DFT results

crystal & space group & functional & calculated direct band gap [eV] & calculated E$_{g}$^SOC [eV] \\
\hline
Sr$_{2}$ZnS$_{3}$ & Pnma & hybrid DFT (HSE06) & 3.34 & 3.32 \\